Computed values

formula & space group & case & functional & result \\
\hline
Ta3Mn & P4/mmm & Hf substituting for Ta (13-fold site), 1 in 24 & r²SCAN & lattice parameter a 3.126 angstrom; unit cell dimension c 6.651 angstrom; ⟨d⟩ from the doped site to its 13 NNs 2.917 angstrom; relative change in volume per atom 0.561 % \\
Nb4 Rh1 Ti4 & I4/mmm, No. 139 & substitutional Ta on the Nb site (Ta$_\text{Nb}$), sublattice concentration 1/12 & r²SCAN & lattice parameter a 9.727 angstrom; unit cell dimension c 3.203 angstrom; ⟨d⟩ from the doped site to its 8 NNs 2.804 angstrom; relative change in volume per atom 0.028 % \\